Computed values

4H-SiC, Si-site vanadium, 4H polytype, charge -1, spin 1, on the quasi-cubic site of Si, about C3v symmetry, nucleus: V with 4 C at 2.02 to 2.06 Å, part of the defect and with the most spin / r²SCAN on HSE06 geometries (remark: not checked against measurements) / CQ(⁵¹V): -0.89 MHz